DFT results

* Mg3Zn2O5 (space group R-3m): rigid-ion Morse (force field) elastic stiffness coefficient c44 101.8 GPa
* Al2PSb (space group P3m1): DFT-r2SCAN formation energy per atom -0.40 eV atom⁻¹
* SnGe2C (space group P-6m2): PET-OMAD-S (machine-learned potential) formation energy per atom 0.45 eV atom⁻¹
* Na3V3RhO8 (space group C2/m): PBE+U a 10.33 Å, lattice parameter b 6.139 Å, length of lattice vector c 6.457 Å, β angle of the conventional unit cell 122.0 °